DFT results

r²SCAN+rVV10 gives monoclinic ThBC (No. 12) an enthalpy of formation of -0.58 eV atom⁻¹.

r²SCAN gives orthorhombic Na2ThTi3O9 (No. 62) a calculated density of 5.43 g/cc, an E_compound − E_competing phases of 20 meV atom⁻¹ and a cohesive energy per atom of 6.42 eV atom⁻¹.

PBEsol with the coupling to phonons predicts that cubic BaTaO3 (No. 221) has an electronic specific heat coefficient γ of 3.19 mJ/(mol K²).

r²SCAN, averaged at 300 K gives BaZn2ThO5 (P4/mmm) an average hole effective mass of 1.13 m_0.

r²SCAN gives cubic La3Sn (No. 221) a calculated density of 6.91 g/cc, a cohesive energy per atom of 4.32 eV atom⁻¹ and a D(EF) of 1.238 per eV per atom.

r²SCAN predicts that tetragonal RbTlI3Br (No. 107) has a calculated VBM–CBM gap of 2.19 eV.

the learned potential PET-MAD, at its own relaxed structure and not DFT's predicts that tetragonal LaPd2Al2 (No. 139) has a volume V after geometry optimisation with a machine-learned force field of 19.82 A^3/atom, a formation energy from a machine learning potential at its own optimized geometries of -0.876 eV atom⁻¹ and a ΔE_MLIP vs. competing phases (all phases MLIP-relaxed) of 40 meV atom⁻¹.

r²SCAN+rVV10 predicts that rhombohedral Cu2PtBr6 (No. 148) has a calculated minimum direct energy gap of 1.01 eV.